Within ωB97M-V/C-PCM//B3LYP-D4, the aqueous cleavage of the Ti-N bond of Ti(OH)3-NHTi(OH)3 (a cluster model of the oxidised surface of a nitride of Ti) by NH2OH (by its O) (3 further explicit waters, etchant at 1 mol/L, a path on which the metal first binds the new group) (remark: this method missed its lab check; the change with temperature is unreliable; rough, as its top isn't a saddle; the metal has fewer neighbors than in many solids, so may react far more easily than its film; the metal may hold too few waters; ωB97M-V's barriers on metals are below measured ones; forms with a further bridge, which can be much lower, were left out) is found to have a log10 of the Eyring rate per bond in s⁻¹ (80 °C, 1 mol/L of etchant) of 9.3. Within LC-ωPBE-D3(BJ)/SMD//B3LYP-D4, Si–H bond breaking in the silicon cluster model SiH2(SiH3)–H by the OH⁻ anion and N(CH3)4⁺ cation in aqueous solution (3 further explicit waters, etchant at 1 mol/L, its parts already together, associative path) (remark: this method missed its lab check; the change with temperature is unreliable) is found to have a log10 of the Eyring rate per bond in s⁻¹ (80 °C, 1 mol/L of preassociated etchant) of 1.8. aqueous H3O⁺-assisted H2O2 oxidation of the Si-Si bond of SiH2(SiH3)-SiH3, a cluster model for silicon (3 further explicit waters, etchant at 1 mol/L, its parts already together, one-step oxidation) was studied in PBE0-D3(BJ)/SMD//B3LYP-D4 (remark: this method missed its lab check; the change with temperature is unreliable), where its log10 of the Eyring rate per bond in s⁻¹ (80 °C, 1 mol/L of preassociated etchant) equals -6.3. Within ωB97M-V/C-PCM//B3LYP-D4, the Si–Si bond-breaking reaction of OH⁻ with SiH3-SiH3, a cluster model for silicon, in water (no further explicit waters, etchant at 1 mol/L, associative path) (remark: this method missed its lab check; the change with temperature is unreliable; the vibrations don't confirm a saddle; with so few waters the barrier may be far off) is found to have a log10 of the Eyring rate per bond in s⁻¹ (80 °C, 1 mol/L of etchant) of 9.4. Within LC-ωPBE-D3(BJ)/SMD//B3LYP-D4, the aqueous cleavage of the Ga-O bond of Ga(OH)2(H2O)-OSn(OH)3 (a cluster model of an oxide of In, Ga, Zn or Sn, such as IGZO or ITO) by HF with H3O⁺ (3 further explicit waters, etchant at 1 mol/L, its parts already together, a path on which the metal first binds the new group) (remark: this method missed its lab check; the change with temperature is unreliable; the metal has fewer neighbors than in many solids, so may react far more easily than its film; the metal may hold too few waters; ωB97M-V's barriers on metals are below measured ones; forms with a further bridge, which can be much lower, were left out) is found to have a log10 of the Eyring rate per bond in s⁻¹ (80 °C, 1 mol/L of preassociated etchant) of 5.3. the Si–Ge bond-breaking reaction in the etching of SiGe by aqueous OH⁻ with N(CH3)4⁺, modeled by the SiH(GeH3)2-GeH3 cluster (3 further explicit waters, etchant at 1 mol/L, its parts already together, associative path) was studied in ωB97M-V/C-PCM//B3LYP-D4 (remark: this method missed its lab check; the change with temperature is unreliable; ωB97M-V's barriers for Ge and SiGe are far above those from measured etch rates), where its log10 of the Eyring rate per bond in s⁻¹ (80 °C, 1 mol/L of preassociated etchant) equals 5.1. hydrolytic Si–H bond scission in Si(SiH3)(OH)2–H promoted by the acid H3O⁺ in aqueous solution (silicon cluster model) (3 further explicit waters, etchant at 1 mol/L, direct path with no adduct) was studied in DLPNO-CCSD(T)/CBS//B3LYP-D4 plus ωB97M-V/SMD solvation (remark: this method missed its lab check; the change with temperature is unreliable; probably too high, as the hydronium must stay beside the bond), where its log10 of the Eyring rate per bond in s⁻¹ (80 °C, 1 mol/L of etchant) equals -6.7 and its log10 of the Eyring rate per bond in s⁻¹ (160 °C, 1 mol/L of etchant) equals -4.9. the oxidation by aqueous H2O2 plus HF of the Si-Si back bond of SiH(OH)-Si on an edge of an H-capped Si10 cluster ((100) model) (3 further explicit waters, etchant at 1 mol/L, its parts already together, multistep oxidation) was studied in LC-ωPBE-D3(BJ)/SMD//B3LYP-D4 (remark: this method missed its lab check; the change with temperature is unreliable), where its log10 of the Eyring rate per bond in s⁻¹ (80 °C, 1 mol/L of preassociated etchant) equals -2.2. the aqueous cleavage of the Si-O bond of Si(OSiH3)2F-OSiH3 (a cluster model of SiO2) by F⁻ (3 further explicit waters, etchant at 1 mol/L, associative path) was studied in LC-ωPBE-D3(BJ)/SMD//B3LYP-D4 (remark: this method missed its lab check; rough, as its top isn't a saddle), where its log10 of the Eyring rate per bond in s⁻¹ (25 °C, 1 mol/L of etchant) equals -1.7. the aqueous cleavage of the Ti-O bond of Ti(OH)3-OTi(OH)3 (a cluster model of TiO2) by F⁻ (1 further explicit water, etchant at 1 mol/L, a path on which the metal first binds the new group) was studied in ωB97M-V/C-PCM//B3LYP-D4 (remark: this method missed its lab check; the change with temperature is unreliable; the metal has fewer neighbors than in many solids, so may react far more easily than its film; the metal may hold too few waters; with so few waters the barrier may be far off; ωB97M-V's barriers on metals are below measured ones; forms with a further bridge, which can be much lower, were left out), where its log10 of the Eyring rate per bond in s⁻¹ (80 °C, 1 mol/L of etchant) equals 7.0. the breaking of the Y-O bond in a cluster model of Y2O3, YCl2(H2O)-OY(OH)2(H2O), on reaction with HF in the aqueous phase (3 further explicit waters, etchant at 1 mol/L, a path on which the metal first binds the new group) was studied in r²SCAN-D4/SMD//B3LYP-D4 (remark: this method missed its lab check; the change with temperature is unreliable; another path, with a much lower barrier, may be taken instead; the metal has fewer neighbors than in many solids, so may react far more easily than its film; the metal may hold too few waters; ωB97M-V's barriers on metals are below measured ones; forms with a further bridge, which can be much lower, were left out), where its log10 of the Eyring rate per bond in s⁻¹ (80 °C, 1 mol/L of etchant) equals 6.2. Within r²SCAN-D4/SMD//B3LYP-D4, neutral Si–N hydrolysis of SiF3-NHSi(NH2)3 (Si3N4 cluster model) in water (3 further explicit waters, in pure water, associative path) (remark: this method missed its lab check; the change with temperature is unreliable; ωB97M-V's Si-N barriers are far below those from measured etch rates) is found to have a log10 of the Eyring rate per bond in s⁻¹ (80 °C, in pure water) of 6.3 and a log10 of the Eyring rate per bond in s⁻¹ (160 °C, in pure water) of 7.2. Within ωB97M-V/C-PCM//B3LYP-D4, OH⁻-induced cleavage of the Sn-O bond in the Sn(OH)3-OSn(OH)2CH3 cluster model of a tin-oxo resist, in aqueous solution (3 further explicit waters, etchant at 1 mol/L, hydrolysis) (remark: this method missed its lab check; the change with temperature is unreliable; the metal has fewer neighbors than in many solids, so may react far more easily than its film; the metal may hold too few waters; ωB97M-V's barriers on metals are below measured ones; forms with a further bridge, which can be much lower, were left out) is found to have a log10 of the Eyring rate per bond in s⁻¹ (80 °C, 1 mol/L of etchant) of 6.9. the attack of aqueous OH⁻ on the SiGe cluster model SiF3-Si(SiH3)(GeH3)2 with cleavage of the Si–Si bond (3 further explicit waters, etchant at 1 mol/L, associative path) was studied in ωB97M-V/C-PCM//B3LYP-D4 (remark: this method missed its lab check; the change with temperature is unreliable), where its log10 of the Eyring rate per bond in s⁻¹ (80 °C, 1 mol/L of etchant) equals 4.7. Within r²SCAN-D4/SMD//B3LYP-D4, aqueous H2O2 with NH3 oxidizing the Ge-Ge bond of the germanium model cluster GeH2(OH)-GeH3 (3 further explicit waters, etchant at 1 mol/L, its parts already together, one-step oxidation) (remark: this method missed its lab check; the change with temperature is unreliable; ωB97M-V's barriers for Ge and SiGe are far above those from measured etch rates) is found to have a log10 of the Eyring rate per bond in s⁻¹ (80 °C, 1 mol/L of preassociated etchant) of 1.5. Within ωB97M-V/C-PCM//B3LYP-D4, the breaking of the Al-N bond in a cluster model of AlN, Al(NH2)2(NH3)-NHAl(NH2)2(NH3), on reaction with HCl in the aqueous phase (3 further explicit waters, etchant at 1 mol/L, its parts already together, direct path with no adduct) (remark: this method missed its lab check; the change with temperature is unreliable; the metal has fewer neighbors than in many solids, so may react far more easily than its film; the metal may hold too few waters; ωB97M-V's barriers on metals are below measured ones; forms with a further bridge, which can be much lower, were left out) is found to have a log10 of the Eyring rate per bond in s⁻¹ (80 °C, 1 mol/L of preassociated etchant) of -2.7. Within ωB97M-V/C-PCM//B3LYP-D4, the wet-etch step in which aqueous H3O⁺ hydrolyzes the Si-C bond of a Si(OH)3-CH2Si(OH)3 cluster representing SiC or SiCO (3 further explicit waters, etchant at 1 mol/L, dissociative path) (remark: this method missed its lab check; the change with temperature is unreliable; probably too high, as the hydronium must stay beside the bond) is found to have a log10 of the Eyring rate per bond in s⁻¹ (80 °C, 1 mol/L of etchant) of -13.5 and a log10 of the Eyring rate per bond in s⁻¹ (160 °C, 1 mol/L of etchant) of -10.6. neutral Si–Ge bond hydrolysis in Si(GeH3)(OH)2–GeH3 (SiGe cluster model) in water (3 further explicit waters, in pure water, associative path) was studied in PBE0-D3(BJ)/SMD//B3LYP-D4 (remark: this method missed its lab check; ωB97M-V's barriers for Ge and SiGe are far above those from measured etch rates), where its log10 of the Eyring rate per bond in s⁻¹ (25 °C, in pure water) equals 0.7. Si–N bond cleavage in the silicon nitride cluster model Si(OH)2F-NHSiH3 by two HF molecules in aqueous solution (3 further explicit waters, etchant at 1 mol/L, its parts already together, associative path) was studied in ωB97M-V/C-PCM//B3LYP-D4 (remark: this method missed its lab check; the change with temperature is unreliable; ωB97M-V's Si-N barriers are far below those from measured etch rates), where its log10 of the Eyring rate per bond in s⁻¹ (80 °C, 1 mol/L of preassociated etchant) equals 4.6. Within PBE0-D3(BJ)/SMD//B3LYP-D4, the aqueous cleavage of the Ge-Ge bond of GeH2-Ge on an edge of a ten-atom cage cut from germanium and capped with H, as on a (100) face (a cluster model of germanium) by water (3 further explicit waters, in pure water, direct path with no adduct) (remark: this method missed its lab check; the change with temperature is unreliable; rough, as its top isn't a saddle; ωB97M-V's barriers for Ge and SiGe are far above those from measured etch rates) is found to have a log10 of the Eyring rate per bond in s⁻¹ (80 °C, in pure water) of -12.8 and a log10 of the Eyring rate per bond in s⁻¹ (160 °C, in pure water) of -9.5. Within r²SCAN-D4/SMD//B3LYP-D4, H3O⁺-assisted scission of the Hf–O bond of Hf(OH)3–OAl(OH)2(H2O), a cluster model of doped or mixed HfO2, by HF in aqueous solution (3 further explicit waters, etchant at 1 mol/L, its parts already together, a path on which the metal first binds the new group) (remark: this method missed its lab check; the change with temperature is unreliable; the metal has fewer neighbors than in many solids, so may react far more easily than its film; the metal may hold too few waters; ωB97M-V's barriers on metals are below measured ones; forms with a further bridge, which can be much lower, were left out) is found to have a log10 of the Eyring rate per bond in s⁻¹ (80 °C, 1 mol/L of preassociated etchant) of 5.6. the aqueous oxidation of the Si-C bond of Si(OSiH3)2(OH)-CH3 (a cluster model of a low-k organosilicate) by peracetic acid (3 further explicit waters, etchant at 1 mol/L, multistep oxidation) was studied in ωB97M-V/C-PCM//B3LYP-D4 (remark: this method missed its lab check; the change with temperature is unreliable; probably too high, as this functional overestimates saddles with a long O-O bond), where its log10 of the Eyring rate per bond in s⁻¹ (80 °C, 1 mol/L of etchant) equals -13.7. Within PBE0-D3(BJ)/SMD//B3LYP-D4, Si–N bond scission in aqueous SiF3-N(CH3)SiH3, a molecular model of SiCN, by H2O with the aid of H3PO4 (3 further explicit waters, etchant at 1 mol/L, associative path) (remark: this method missed its lab check; the change with temperature is unreliable; ωB97M-V's Si-N barriers are far below those from measured etch rates) is found to have a log10 of the Eyring rate per bond in s⁻¹ (80 °C, 1 mol/L of etchant) of 5.7 and a log10 of the Eyring rate per bond in s⁻¹ (160 °C, 1 mol/L of etchant) of 5.4. the aqueous oxidation of the Ge-H bond of GeH2(GeH3)-H (a cluster model of germanium) by H2O2 with F⁻ (3 further explicit waters, etchant at 1 mol/L, its parts already together, one-step oxidation) was studied in PBE0-D3(BJ)/SMD//B3LYP-D4 (remark: this method missed its lab check; the change with temperature is unreliable; B3LYP-D4 and ωB97M-V disagree, so the saddle may be misplaced; ωB97M-V's barriers for Ge and SiGe are far above those from measured etch rates), where its log10 of the Eyring rate per bond in s⁻¹ (80 °C, 1 mol/L of preassociated etchant) equals -8.3.